Simulation summary

Q: What does DFT (r2SCAN) give for a self-supporting film (orientation (111), thickness 1.76 nm) of Rh [Fm-3m] (8 atomic layers, with 8 N atoms/nm² adsorbed in an ordered layer on the top face, 300 K, current along [10-1]) (remark: not checked against measurements; magnetic here, unlike the bulk, perhaps spuriously; functionals differ widely on its moments; the adsorbed layer is unstable against desorbing as molecules; for the clean film: the relaxation wasn't fully converged; for the clean film: its moments are unsure)?
A: The ballistic conductance normalised by that of the bare film for the same transport direction is 0.845.

Task: estimate the RPBE on rescaled r2SCAN geometries result for a free-standing 0.84 nm thick (001) film of NiSi [Pnma] (12 atomic layers, both faces Si-terminated and cut 0.59 Å above the next Ni layer, with 5.9 Cl atoms/nm² adsorbed in an ordered layer on the top face, 300 K, current along [010]) (remark: not checked against measurements; for the clean film: a slightly lower magnetic state may exist).
Answer: ballistic conductance normalised by that of the bare film for the same transport direction 0.827

Q: What does DFT (r2SCAN) give for a self-supporting film (orientation (100), thickness 0.72 nm) of AlNi [Pm-3m] (5 atomic layers, both faces Al-terminated, with 6.1 O atoms/nm² adsorbed in an ordered layer on the top face, 300 K, current along [011]) (remark: not checked against measurements; for the clean film: a slightly lower magnetic state may exist)?
A: The ballistic conductance normalised by that of the bare film for the same transport direction is 0.726.